{"compound": "10H-carborundum", "space_group": "P3m1", "system": "uniaxial strain ∥ [0001]: +0.5%", "method": "HSE06 hybrid DFT", "calculated energy gap [eV]": 2.91, "experiment": "unstrained SiC (phase not stated): band gap 3.1 eV (polytype with 50% hexagonality)"}
{"compound": "ScLu₂AlO₆", "space_group": "C2/m", "method": "MACE-MPA-0 (machine-learned potential)", "GH [GPa]": 38.37, "modulus of elasticity (Hill average) [GPa]": 107.1, "Poisson's ratio (Voigt–Reuss–Hill average)": 0.395, "aggregate compressional wave velocity VP [km/s]": 5.389, "shear sound speed (polycrystalline) [km/s]": 2.244, "Debye temperature (elastic) [K]": 336.9}
{"compound": "SrAlB2O6", "space_group": "R-3", "method": "r2SCAN meta-GGA", "enthalpy of formation [eV/atom]": -2.75}
{"compound": "AlSiTe₃", "space_group": "C2/m", "system": "biaxially strained by +1% in the (001) plane", "method": "r2SCAN+rVV10", "lattice parameter along the a axis [angstrom]": 6.924, "cell parameter along the b axis [angstrom]": 12.00, "cell parameter along the c axis [angstrom]": 7.509, "calculated density [g cm⁻³]": 4.894, "mean nearest-neighbour (NN) spacing [angstrom]": 2.540, "shortest Al nearest-neighbour distance [angstrom]": 2.844}
{"compound": "zinc metasilicate", "space_group": "Amm2", "method": "MACE-MPA-0 (machine-learned potential)", "lowest Γ-point phonon frequency excluding acoustic modes (imaginary reported as negative) [cm-1]": 88.39}
{"compound": "Ti2Au4Ni2B", "space_group": "I4/mmm", "method": "DFT (PBEsol)", "total magnetic moment per atom [μB per atom]": 0.15}
{"compound": "AuCdAlTe3", "space_group": "Cm", "method": "DFT (PBEsol)", "lowest Γ-point phonon frequency excluding acoustic modes (imaginary reported as negative) [cm-1]": 23.10}
{"compound": "Al₆SbAs₅", "space_group": "Cm", "method": "HSE06 hybrid DFT", "calculated energy gap [eV]": 0.63}